First-principles data

1. rhombohedral InAlAs2 (R3m, No. 160): hybrid DFT (HSE06) magnetic moment 0.0 μB/atom
2. orthorhombic ScZrSb2 (Pmma, No. 51): r2SCAN+rVV10 magnetic moment 0.0 μB/atom
3. cubic YHfN2 (Fd-3m, No. 227): DFT (r2SCAN) magnetic moment 0.0 μB/atom
4. hexagonal CdTaS2 (P6_3/mmc, No. 194): rev-vdW-DF2 magnetic moment 0.0 μB/atom
5. monoclinic ScBr2Cl (C2/m, No. 12): r2SCAN+rVV10 magnetic moment 0.0 μB/atom
6. rhombohedral Co2Si3Te3 (R-3, No. 148): DFT (r2SCAN) magnetic moment 0.0 μB/atom
7. orthorhombic MoCoP (Pnma, No. 62): DFT (r2SCAN) (remark: the magnetic order is undecided) magnetic moment 0.0 μB/atom
8. trigonal YSiAsO6 (P312, No. 149): DFT (r2SCAN) magnetic moment 0.0 μB/atom